Relaxed structures from a DFT study of C2H2 adsorbed on Al/Cu-terminated η2-CuAl(001) (axes b < c < a)

They can include metastable forms and reference structures, such as a clean host or a free molecule. Learned potentials proposed many of the starting structures, and made any amorphous part.

A slab (Al60C2Cu55H2), relaxed in rev-vdW-DF2 with the first 80 atoms held:
119
Lattice="11.861 0 0 -5.7262 10.3872 0 0 0 27.5" pbc="T T F"
Al 3.222 1.439 6
Cu 5.719 1.651 6.026
Al -0.295 3.516 6
Cu 2.202 3.728 6.026
Al 8.048 5.594 6
Cu -1.315 5.806 6.026
Al 4.531 7.671 6
Cu 7.028 7.883 6.026
Al 1.013 9.749 6
Cu 3.511 9.961 6.026
Al 8.217 1.863 6.053
Al 4.699 3.94 6.053
Al 1.182 6.018 6.053
Al -2.335 8.095 6.053
Al 6.008 10.173 6.053
Cu 1.074 1.818 7.314
Cu 9.417 3.895 7.314
Cu 5.9 5.973 7.314
Cu 2.382 8.05 7.314
Cu -1.135 10.128 7.314
Cu 10.333 1.429 7.399
Cu 6.815 3.507 7.399
Cu 3.298 5.584 7.399
Cu -0.219 7.662 7.399
Cu -3.737 9.739 7.399
Al 5.745 1.694 8.638
Al 2.228 3.772 8.638
Al -1.29 5.849 8.638
Al 7.054 7.926 8.638
Al 3.536 10.004 8.638
Al 2.954 0.985 8.86
Al -0.563 3.063 8.86
Al 7.78 5.14 8.86
Al 4.263 7.217 8.86
Al 0.745 9.295 8.86
Al 0.163 0.276 9.083
Al 8.507 2.353 9.083
Al 4.989 4.431 9.083
Al 1.472 6.508 9.083
Al -2.046 8.586 9.083
Cu 7.436 0.541 10.321
Cu 3.919 2.618 10.321
Cu 0.401 4.696 10.321
Cu -3.116 6.773 10.321
Cu 5.227 8.851 10.321
Cu 4.834 0.152 10.406
Cu 1.317 2.229 10.406
Cu -2.201 4.307 10.406
Cu 6.143 6.384 10.406
Cu 2.625 8.462 10.406
Al 9.552 0.107 11.668
Cu 0.189 0.319 11.694
Al 2.686 0.531 11.72
Al 6.035 2.185 11.668
Cu 8.532 2.397 11.694
Al -0.832 2.608 11.72
Al 2.517 4.262 11.668
Cu 5.015 4.474 11.694
Al 7.512 4.686 11.72
Al -1 6.34 11.668
Cu 1.497 6.551 11.694
Al 3.995 6.763 11.72
Al -4.518 8.417 11.668
Cu -2.02 8.629 11.694
Al 0.477 8.841 11.72
Cu 7.404 0.486 12.982
Cu 3.886 2.564 12.982
Cu 0.369 4.641 12.982
Cu -3.148 6.718 12.982
Cu 5.195 8.796 12.982
Cu 4.802 0.097 13.067
Cu 1.284 2.175 13.067
Cu -2.233 4.252 13.067
Cu 6.111 6.33 13.067
Cu 2.593 8.407 13.067
Al 0.214 0.362 14.305
Al 8.557 2.44 14.305
Al 5.04 4.517 14.305
Al 1.523 6.595 14.305
Al -1.995 8.672 14.305
Al 5.795 1.76 14.528
Al 2.267 3.838 14.532
Al -1.257 5.925 14.528
Al 7.11 7.941 14.565
Al 3.522 10.06 14.565
Al 7.841 5.163 14.745
Al 0.736 9.359 14.746
Al 2.978 1.039 14.753
Al -0.528 3.11 14.753
Al 4.286 7.257 14.796
Cu 5.45 9.227 15.928
Cu 10.261 1.285 16.07
Cu 6.741 3.365 16.062
Cu 3.21 5.435 16.087
Cu -0.308 7.528 16.062
Cu -3.829 9.607 16.07
Cu 7.736 0.993 16.247
Cu 4.183 3.047 16.167
Cu 0.649 5.134 16.167
Cu -2.866 7.255 16.247
Al 0.567 0.962 17.135
Al 8.935 3.107 17.113
Al 5.439 5.151 17.112
Al 1.884 7.249 17.112
Al -1.593 9.325 17.113
Cu 7.853 5.348 17.241
Cu 0.891 9.459 17.241
Cu 3.043 1.143 17.261
Al 5.532 1.308 17.309
Cu -0.469 3.218 17.261
Al 1.997 3.383 17.298
Al -1.525 5.476 17.309
Cu 4.321 7.316 17.339
Al 6.851 7.708 17.485
Al 3.442 9.72 17.485
C 5.557 8.038 18.978
C 4.355 8.747 18.979
H 5.727 7.393 19.86
H 3.709 8.584 19.86

A slab (Al60C2Cu55H2), relaxed in rev-vdW-DF2 with the first 80 atoms held:
119
Lattice="11.861 0 0 -5.7262 10.3872 0 0 0 27.5" pbc="T T F"
Al 3.222 1.439 6
Cu 5.719 1.651 6.026
Al -0.295 3.516 6
Cu 2.202 3.728 6.026
Al 8.048 5.594 6
Cu -1.315 5.806 6.026
Al 4.531 7.671 6
Cu 7.028 7.883 6.026
Al 1.013 9.749 6
Cu 3.511 9.961 6.026
Al 8.217 1.863 6.053
Al 4.699 3.94 6.053
Al 1.182 6.018 6.053
Al -2.335 8.095 6.053
Al 6.008 10.173 6.053
Cu 1.074 1.818 7.314
Cu 9.417 3.895 7.314
Cu 5.9 5.973 7.314
Cu 2.382 8.05 7.314
Cu -1.135 10.128 7.314
Cu 10.333 1.429 7.399
Cu 6.815 3.507 7.399
Cu 3.298 5.584 7.399
Cu -0.219 7.662 7.399
Cu -3.737 9.739 7.399
Al 5.745 1.694 8.638
Al 2.228 3.772 8.638
Al -1.29 5.849 8.638
Al 7.054 7.926 8.638
Al 3.536 10.004 8.638
Al 2.954 0.985 8.86
Al -0.563 3.063 8.86
Al 7.78 5.14 8.86
Al 4.263 7.217 8.86
Al 0.745 9.295 8.86
Al 0.163 0.276 9.083
Al 8.507 2.353 9.083
Al 4.989 4.431 9.083
Al 1.472 6.508 9.083
Al -2.046 8.586 9.083
Cu 7.436 0.541 10.321
Cu 3.919 2.618 10.321
Cu 0.401 4.696 10.321
Cu -3.116 6.773 10.321
Cu 5.227 8.851 10.321
Cu 4.834 0.152 10.406
Cu 1.317 2.229 10.406
Cu -2.201 4.307 10.406
Cu 6.143 6.384 10.406
Cu 2.625 8.462 10.406
Al 9.552 0.107 11.668
Cu 0.189 0.319 11.694
Al 2.686 0.531 11.72
Al 6.035 2.185 11.668
Cu 8.532 2.397 11.694
Al -0.832 2.608 11.72
Al 2.517 4.262 11.668
Cu 5.015 4.474 11.694
Al 7.512 4.686 11.72
Al -1 6.34 11.668
Cu 1.497 6.551 11.694
Al 3.995 6.763 11.72
Al -4.518 8.417 11.668
Cu -2.02 8.629 11.694
Al 0.477 8.841 11.72
Cu 7.404 0.486 12.982
Cu 3.886 2.564 12.982
Cu 0.369 4.641 12.982
Cu -3.148 6.718 12.982
Cu 5.195 8.796 12.982
Cu 4.802 0.097 13.067
Cu 1.284 2.175 13.067
Cu -2.233 4.252 13.067
Cu 6.111 6.33 13.067
Cu 2.593 8.407 13.067
Al 0.214 0.362 14.305
Al 8.557 2.44 14.305
Al 5.04 4.517 14.305
Al 1.523 6.595 14.305
Al -1.995 8.672 14.305
Al 5.79 1.757 14.532
Al 2.289 3.845 14.514
Al 7.098 7.994 14.525
Al 3.576 10.067 14.529
Al -1.301 5.879 14.596
Al -0.52 3.073 14.719
Al 7.767 5.203 14.744
Al 0.779 9.342 14.732
Al 2.982 1.033 14.754
Al 4.284 7.258 14.754
Cu 0.619 5.102 16.041
Cu -0.26 7.519 15.995
Cu 10.241 1.283 16.068
Cu 6.742 3.368 16.071
Cu 3.165 5.468 16.101
Cu -3.821 9.598 16.064
Cu 7.708 0.984 16.188
Cu 4.174 3.052 16.165
Cu -2.831 7.199 16.193
Cu 5.47 9.27 16.168
Al 0.578 0.989 17.113
Al 8.974 3.134 17.117
Al 5.401 5.138 17.109
Al -1.622 9.257 17.116
Cu -0.462 3.218 17.195
Cu 7.9 5.307 17.245
Cu 0.82 9.431 17.212
Cu 3.042 1.137 17.253
Al 5.516 1.293 17.293
Al 1.991 3.424 17.287
Cu 4.317 7.34 17.259
Al 6.824 7.532 17.296
Al 3.24 9.505 17.251
Al -1.393 5.609 17.629
Al 1.728 7.022 17.589
C -0.441 6.074 19.321
C 0.82 6.562 19.307
H -0.927 5.865 20.29
H 1.325 6.756 20.27

A slab (Al60C2Cu55H2), relaxed in rev-vdW-DF2 with the first 80 atoms held:
119
Lattice="11.861 0 0 -5.7262 10.3872 0 0 0 27.5" pbc="T T F"
Al 3.222 1.439 6
Cu 5.719 1.651 6.026
Al -0.295 3.516 6
Cu 2.202 3.728 6.026
Al 8.048 5.594 6
Cu -1.315 5.806 6.026
Al 4.531 7.671 6
Cu 7.028 7.883 6.026
Al 1.013 9.749 6
Cu 3.511 9.961 6.026
Al 8.217 1.863 6.053
Al 4.699 3.94 6.053
Al 1.182 6.018 6.053
Al -2.335 8.095 6.053
Al 6.008 10.173 6.053
Cu 1.074 1.818 7.314
Cu 9.417 3.895 7.314
Cu 5.9 5.973 7.314
Cu 2.382 8.05 7.314
Cu -1.135 10.128 7.314
Cu 10.333 1.429 7.399
Cu 6.815 3.507 7.399
Cu 3.298 5.584 7.399
Cu -0.219 7.662 7.399
Cu -3.737 9.739 7.399
Al 5.745 1.694 8.638
Al 2.228 3.772 8.638
Al -1.29 5.849 8.638
Al 7.054 7.926 8.638
Al 3.536 10.004 8.638
Al 2.954 0.985 8.86
Al -0.563 3.063 8.86
Al 7.78 5.14 8.86
Al 4.263 7.217 8.86
Al 0.745 9.295 8.86
Al 0.163 0.276 9.083
Al 8.507 2.353 9.083
Al 4.989 4.431 9.083
Al 1.472 6.508 9.083
Al -2.046 8.586 9.083
Cu 7.436 0.541 10.321
Cu 3.919 2.618 10.321
Cu 0.401 4.696 10.321
Cu -3.116 6.773 10.321
Cu 5.227 8.851 10.321
Cu 4.834 0.152 10.406
Cu 1.317 2.229 10.406
Cu -2.201 4.307 10.406
Cu 6.143 6.384 10.406
Cu 2.625 8.462 10.406
Al 9.552 0.107 11.668
Cu 0.189 0.319 11.694
Al 2.686 0.531 11.72
Al 6.035 2.185 11.668
Cu 8.532 2.397 11.694
Al -0.832 2.608 11.72
Al 2.517 4.262 11.668
Cu 5.015 4.474 11.694
Al 7.512 4.686 11.72
Al -1 6.34 11.668
Cu 1.497 6.551 11.694
Al 3.995 6.763 11.72
Al -4.518 8.417 11.668
Cu -2.02 8.629 11.694
Al 0.477 8.841 11.72
Cu 7.404 0.486 12.982
Cu 3.886 2.564 12.982
Cu 0.369 4.641 12.982
Cu -3.148 6.718 12.982
Cu 5.195 8.796 12.982
Cu 4.802 0.097 13.067
Cu 1.284 2.175 13.067
Cu -2.233 4.252 13.067
Cu 6.111 6.33 13.067
Cu 2.593 8.407 13.067
Al 0.214 0.362 14.305
Al 8.557 2.44 14.305
Al 5.04 4.517 14.305
Al 1.523 6.595 14.305
Al -1.995 8.672 14.305
Al 5.789 1.767 14.524
Al 2.269 3.837 14.532
Al -1.238 5.934 14.526
Al 7.124 7.914 14.575
Al 3.488 10.052 14.569
Al -0.52 3.132 14.733
Al 4.272 7.213 14.738
Al 2.971 1.028 14.765
Al 7.849 5.148 14.752
Al 0.735 9.369 14.774
Cu 5.421 9.177 15.8
Cu 10.262 1.316 15.93
Cu 6.721 3.358 16.072
Cu 3.209 5.434 16.081
Cu -0.272 7.519 16.098
Cu -3.891 9.61 16.08
Cu 7.727 0.982 16.241
Cu 4.144 3.031 16.19
Cu 0.66 5.114 16.187
Cu -2.85 7.224 16.223
Al 8.927 3.052 17.117
Al 5.42 5.168 17.11
Al 1.964 7.272 17.139
Al -1.627 9.296 17.112
Cu -0.486 3.139 17.239
Cu 2.953 1.083 17.281
Al 5.491 1.287 17.289
Al 1.929 3.282 17.276
Cu 7.846 5.319 17.251
Al -1.525 5.427 17.292
Cu 4.382 7.4 17.285
Cu 0.918 9.461 17.287
Al 0.245 0.659 17.541
Al 6.874 7.644 17.505
Al 3.566 9.796 17.532
C 5.552 8.444 18.783
C 5.246 9.881 18.803
H 5.403 7.909 19.737
H 5.021 10.29 19.805

A slab (Al60C2Cu55H2), relaxed in rev-vdW-DF2 with the first 80 atoms held:
119
Lattice="11.861 0 0 -5.7262 10.3872 0 0 0 27.5" pbc="T T F"
Al 3.222 1.439 6
Cu 5.719 1.651 6.026
Al -0.295 3.516 6
Cu 2.202 3.728 6.026
Al 8.048 5.594 6
Cu -1.315 5.806 6.026
Al 4.531 7.671 6
Cu 7.028 7.883 6.026
Al 1.013 9.749 6
Cu 3.511 9.961 6.026
Al 8.217 1.863 6.053
Al 4.699 3.94 6.053
Al 1.182 6.018 6.053
Al -2.335 8.095 6.053
Al 6.008 10.173 6.053
Cu 1.074 1.818 7.314
Cu 9.417 3.895 7.314
Cu 5.9 5.973 7.314
Cu 2.382 8.05 7.314
Cu -1.135 10.128 7.314
Cu 10.333 1.429 7.399
Cu 6.815 3.507 7.399
Cu 3.298 5.584 7.399
Cu -0.219 7.662 7.399
Cu -3.737 9.739 7.399
Al 5.745 1.694 8.638
Al 2.228 3.772 8.638
Al -1.29 5.849 8.638
Al 7.054 7.926 8.638
Al 3.536 10.004 8.638
Al 2.954 0.985 8.86
Al -0.563 3.063 8.86
Al 7.78 5.14 8.86
Al 4.263 7.217 8.86
Al 0.745 9.295 8.86
Al 0.163 0.276 9.083
Al 8.507 2.353 9.083
Al 4.989 4.431 9.083
Al 1.472 6.508 9.083
Al -2.046 8.586 9.083
Cu 7.436 0.541 10.321
Cu 3.919 2.618 10.321
Cu 0.401 4.696 10.321
Cu -3.116 6.773 10.321
Cu 5.227 8.851 10.321
Cu 4.834 0.152 10.406
Cu 1.317 2.229 10.406
Cu -2.201 4.307 10.406
Cu 6.143 6.384 10.406
Cu 2.625 8.462 10.406
Al 9.552 0.107 11.668
Cu 0.189 0.319 11.694
Al 2.686 0.531 11.72
Al 6.035 2.185 11.668
Cu 8.532 2.397 11.694
Al -0.832 2.608 11.72
Al 2.517 4.262 11.668
Cu 5.015 4.474 11.694
Al 7.512 4.686 11.72
Al -1 6.34 11.668
Cu 1.497 6.551 11.694
Al 3.995 6.763 11.72
Al -4.518 8.417 11.668
Cu -2.02 8.629 11.694
Al 0.477 8.841 11.72
Cu 7.404 0.486 12.982
Cu 3.886 2.564 12.982
Cu 0.369 4.641 12.982
Cu -3.148 6.718 12.982
Cu 5.195 8.796 12.982
Cu 4.802 0.097 13.067
Cu 1.284 2.175 13.067
Cu -2.233 4.252 13.067
Cu 6.111 6.33 13.067
Cu 2.593 8.407 13.067
Al 0.214 0.362 14.305
Al 8.557 2.44 14.305
Al 5.04 4.517 14.305
Al 1.523 6.595 14.305
Al -1.995 8.672 14.305
Al 5.804 1.77 14.535
Al 2.262 3.829 14.529
Al -1.252 5.937 14.535
Al 4.247 7.192 14.635
Al 7.127 7.901 14.587
Al 3.479 10.056 14.587
Al 2.995 1.043 14.741
Al -0.533 3.126 14.741
Al 7.852 5.166 14.776
Al 0.733 9.371 14.775
Cu 5.421 9.178 15.819
Cu 10.281 1.296 15.994
Cu 3.201 5.42 16.05
Cu -3.828 9.63 15.994
Cu 6.724 3.389 16.094
Cu -0.278 7.524 16.094
Cu 4.163 3.039 16.185
Cu 0.651 5.113 16.184
Cu 7.77 0.992 16.3
Cu -2.882 7.284 16.3
Al 8.925 3.096 17.119
Al 5.411 5.205 17.124
Al 1.946 7.251 17.124
Cu 4.351 7.366 17.071
Al -1.597 9.311 17.119
Cu 2.999 1.099 17.26
Al 5.52 1.296 17.303
Cu -0.485 3.157 17.26
Al 1.942 3.287 17.27
Cu 7.826 5.402 17.291
Al -1.53 5.459 17.302
Cu 0.953 9.461 17.29
Al 0.422 0.714 17.39
Al 6.771 7.895 17.589
Al 3.646 9.741 17.589
C 6.349 9.377 18.962
C 5.148 10.086 18.962
H 10.729 0.437 19.772
H -4.796 9.607 19.772

A slab (Al60C2Cu55H2), relaxed in rev-vdW-DF2 with the first 80 atoms held:
119
Lattice="11.861 0 0 -5.7262 10.3872 0 0 0 27.5" pbc="T T F"
Al 3.222 1.439 6
Cu 5.719 1.651 6.026
Al -0.295 3.516 6
Cu 2.202 3.728 6.026
Al 8.048 5.594 6
Cu -1.315 5.806 6.026
Al 4.531 7.671 6
Cu 7.028 7.883 6.026
Al 1.013 9.749 6
Cu 3.511 9.961 6.026
Al 8.217 1.863 6.053
Al 4.699 3.94 6.053
Al 1.182 6.018 6.053
Al -2.335 8.095 6.053
Al 6.008 10.173 6.053
Cu 1.074 1.818 7.314
Cu 9.417 3.895 7.314
Cu 5.9 5.973 7.314
Cu 2.382 8.05 7.314
Cu -1.135 10.128 7.314
Cu 10.333 1.429 7.399
Cu 6.815 3.507 7.399
Cu 3.298 5.584 7.399
Cu -0.219 7.662 7.399
Cu -3.737 9.739 7.399
Al 5.745 1.694 8.638
Al 2.228 3.772 8.638
Al -1.29 5.849 8.638
Al 7.054 7.926 8.638
Al 3.536 10.004 8.638
Al 2.954 0.985 8.86
Al -0.563 3.063 8.86
Al 7.78 5.14 8.86
Al 4.263 7.217 8.86
Al 0.745 9.295 8.86
Al 0.163 0.276 9.083
Al 8.507 2.353 9.083
Al 4.989 4.431 9.083
Al 1.472 6.508 9.083
Al -2.046 8.586 9.083
Cu 7.436 0.541 10.321
Cu 3.919 2.618 10.321
Cu 0.401 4.696 10.321
Cu -3.116 6.773 10.321
Cu 5.227 8.851 10.321
Cu 4.834 0.152 10.406
Cu 1.317 2.229 10.406
Cu -2.201 4.307 10.406
Cu 6.143 6.384 10.406
Cu 2.625 8.462 10.406
Al 9.552 0.107 11.668
Cu 0.189 0.319 11.694
Al 2.686 0.531 11.72
Al 6.035 2.185 11.668
Cu 8.532 2.397 11.694
Al -0.832 2.608 11.72
Al 2.517 4.262 11.668
Cu 5.015 4.474 11.694
Al 7.512 4.686 11.72
Al -1 6.34 11.668
Cu 1.497 6.551 11.694
Al 3.995 6.763 11.72
Al -4.518 8.417 11.668
Cu -2.02 8.629 11.694
Al 0.477 8.841 11.72
Cu 7.404 0.486 12.982
Cu 3.886 2.564 12.982
Cu 0.369 4.641 12.982
Cu -3.148 6.718 12.982
Cu 5.195 8.796 12.982
Cu 4.802 0.097 13.067
Cu 1.284 2.175 13.067
Cu -2.233 4.252 13.067
Cu 6.111 6.33 13.067
Cu 2.593 8.407 13.067
Al 0.214 0.362 14.305
Al 8.557 2.44 14.305
Al 5.04 4.517 14.305
Al 1.523 6.595 14.305
Al -1.995 8.672 14.305
Al 5.792 1.754 14.534
Al 2.291 3.842 14.502
Al 7.098 7.983 14.532
Al 3.579 10.075 14.522
Al -1.279 5.891 14.575
Al 7.768 5.17 14.686
Al 2.978 1.045 14.754
Al -0.536 3.125 14.812
Al 4.29 7.268 14.752
Al 0.784 9.345 14.776
Cu 10.241 1.304 16.045
Cu 6.748 3.348 16.079
Cu 0.645 5.111 16.109
Cu 3.219 5.444 16.066
Cu -0.297 7.511 16.096
Cu -3.817 9.61 16.056
Cu 7.705 0.977 16.196
Cu 4.185 3.049 16.163
Cu -2.847 7.239 16.188
Cu 5.484 9.278 16.157
Al 0.569 0.965 17.127
Al 5.431 5.15 17.091
Cu 7.894 5.287 17.123
Al 1.892 7.205 17.137
Al -1.625 9.307 17.13
Cu 3.039 1.149 17.261
Al 5.522 1.315 17.316
Cu -0.432 3.19 17.34
Al 2.026 3.415 17.298
Cu 4.354 7.371 17.263
Al 6.834 7.53 17.3
Cu 0.841 9.447 17.278
Al 3.321 9.626 17.304
Al 8.816 2.955 17.409
Al -1.498 5.597 17.451
C 10.01 3.197 18.991
C -1.131 4.391 19
H 10.215 2.44 19.766
H -0.374 4.567 19.781
